Q: What does optB88-vdW give for the (100) face of SrMn2C2 (strontium manganese carbide) [I4/mmm] (7.1 Å film) (remark: doubtful)?
A: The E_vac − E_F is 3.49 eV.

Q: What does r2SCAN+rVV10+SOC give for the point defect Pb_Ga in intermetallic LaY3Ga4 [P4/mmm] (1 in 16)?
A: The substitutional energy is 0.32 eV.

Task: estimate the DFT (PBEsol) result for the point defect Al_i⁰ in In2AlSb3 (indium aluminum antimonide) [Pmmn] (24-atom cell, from the pure elements).
Answer: energy of formation 0.85 eV

Task: estimate the HSE06 hybrid DFT result for AlO3Sb [R3m].
Answer: volume 11.4 Å³/atom

Task: estimate the SevenNet-0 (machine-learned potential) result for SrSnF6 (strontium tin fluoride) [Immm].
Answer: volume 21.4 Å³/atom

Q: What does r2SCAN meta-GGA give for the point defect Se_O (site 2 of 4) in Ga2GeO5 [Pnnm] (1 in 20)?
A: The substitutional energy is 4.00 eV.

Q: What does HSE06 hybrid DFT give for the point defect v_V⁰ in Sc2TiVO6 (scandium titanium vanadium oxide) [R3] (40-atom cell, from the pure elements) (remark: not the ground state; doubtful: it includes the strain energy of another functional's geometry)?
A: The energy of formation is 3.03 eV.

Task: estimate the r2SCAN meta-GGA result for the point defect Zr_Al (6-fold site) in delta-Al3Pd2 (11.1% Zr).
Answer: density of electronic states g(E) within roughly 0.4 eV on either side of the Fermi level 0.307 states/eV per atom

Q: What does DFT-LDA give for the (111) face of vacancy-ordered double perovskite Br6Cs2Sn (6.2 Å film)?
A: The electron affinity (EA) is 4.85 eV.

Q: What does BEEF-vdW give for the (101) surface of Mg5Pd4Ni [P4/mmm] (11.8 Å film) (remark: doubtful: it includes the strain energy of another functional's geometry)?
A: The E_surf is 1.44 J/m2.

Q: What does BEEF-vdW give for the (11-20) face of Sc2InSe (scandium indium selenide) [P63/mmc] (7.3 Å film)?
A: The E_vac − E_F is 3.39 eV.

Task: estimate the r2SCAN meta-GGA result for the point defect V_O⁰ (site 2 of 4) in willemite-type GeO4Zn2 (42-atom cell).
Answer: mean outward displacement of first-shell atoms from the defect site -0.191 Å and largest displacement magnitude among host-lattice atoms 0.377 Å

Q: What does HISS give for the (001) face of intermetallic AgInBi [Immm] (11.7 Å film)?
A: The E_vac − E_F is 4.37 eV.

Task: estimate the SevenNet-l3i5 (machine-learned potential) result for Al10Cu2FeLa2Mo [C2].
Answer: Hill shear modulus 24.03 GPa, VRH-averaged elastic modulus E 66.11 GPa, maximum zone-centre phonon frequency ω_max of the modelled cell 420.2 cm⁻¹, mixing energy relative to LaFeCuAl5 and LaMoCuAl5 in the Imm2 structure 4.253 meV atom⁻¹, Poisson's ratio (Voigt–Reuss–Hill average) 0.375 and longitudinal sound velocity v_l (polycrystalline) 5.057 km/s

Q: What does DFT (PBEsol) give for the (11-20) face of KYO2 (potassium yttrium oxide) [P63/mmc] (5.1 Å film)?
A: The E_surf is 1.20 J/m2.

Task: estimate the r2SCAN+SOC result for intermetallic PdZn8 [I4/mmm] (remark: doubtful: it includes the strain energy of another functional's geometry).
Answer: ΔE_f -0.14 eV atom⁻¹

Q: What does rev-vdW-DF2 give for a two-dimensional (2D) nanosheet of orthorhombic Sb2Se3 [Pnma] (1 layer) (remark: doubtful)?
A: The energy of cleavage is 0.46 J/m2.

Q: What does HSE06 hybrid DFT give for the point defect O_S in SSbSc2 [R-3m] (1 in 7) (remark: doubtful: it includes the strain energy of another functional's geometry)?
A: The substitutional energy is -0.15 eV.

Q: What does r2SCAN+D3(BJ) give for the point defect Cl_Ga⁰ in GaCl (gallium chloride) [C2/m] (32-atom cell) (remark: doubtful)?
A: The M_tot per cell is 0.496 Bohr magnetons and the largest on-site spin moment is 0.058 Bohr magnetons.

Task: estimate the PET-OMat-S (machine-learned potential) result for ordered ZnS0.2Se0.4Te0.4 [Cm] (remark: without LO-TO splitting).
Answer: top zone-centre optical mode 278 cm⁻¹

Q: What does r2SCAN+SOC give for the (100) face of intermetallic HfTaAu [P4/nmm] (5.1 Å film)?
A: The density of electronic states g(E) within roughly 0.2 eV on either side of the Fermi level is 0.936 states/eV per atom.

Q: What does r2SCAN+rVV10 give for the (0001) face of intermetallic Sc4Co2Au [R-3m] (21.3 Å film)?
A: The E_vac − E_F is 2.81 eV.

Q: What does r2SCAN meta-GGA give for the (001) surface of BaPt4In6 [I-42m] (10.0 Å film)?
A: The E_vac − E_F is 4.10 eV.

Task: estimate the HSE12s result for the point defect Pt_Ga⁰ (site 3 of 3) in intermetallic Y2Pt3CuGa4 [P-4m2] (30-atom cell).
Answer: density of electronic states g(E) within roughly 0.4 eV on either side of the Fermi level 0.425 states/eV per atom

Task: estimate the r2SCAN meta-GGA result for TiNb2Si6 (titanium niobium silicide) [C222].
Answer: density of electronic states g(E) within roughly 0.4 eV on either side of the Fermi level 0.268 states/eV per atom, Hill shear modulus 144.2 GPa, VRH-averaged elastic modulus E 338.6 GPa, Poisson's ratio (Voigt–Reuss–Hill average) 0.174, longitudinal sound velocity v_l (polycrystalline) 8.411 km/s and polycrystalline transverse sound velocity 5.285 km/s

Q: What does HISS give for PuGe3 [Pm-3m] (remark: not the ground state)?
A: The net spin moment is 1.26 μ_B/atom.

Q: What does r2SCAN+SOC give for the (101) face of intermetallic Ta5Rh4Pd [P4/mmm] (11.2 Å film) (remark: doubtful: it includes the strain energy of another functional's geometry)?
A: The E_surf is 2.73 J/m2.

Task: estimate the DFT (PBEsol) result for the (110) face of Ba3N2OZn [P4/mmm] (5.7 Å film).
Answer: electron affinity (EA) 1.44 eV

Task: estimate the r2SCAN meta-GGA result for HfNi4Si4TiZr [Imm2].
Answer: volume 13.6 Å³/atom

Task: estimate the PET-OMat-S (machine-learned potential) result for the (010) face of AgCdInS3 (silver cadmium indium sulfide) [Cm] (8.1 Å film).
Answer: E_surf 0.31 J/m2

Q: What does r2SCAN meta-GGA give for a neutral S interstitial in Cs2Ni3S4 [Fmmm] (36-atom cell, from the pure elements)?
A: The energy of formation is 0.51 eV.

Task: estimate the r2SCAN+rVV10 result for Cl substituting for S in Ge6SSeTe4 [P3m1] (1 in 4) (remark: doubtful).
Answer: substitutional energy 0.17 eV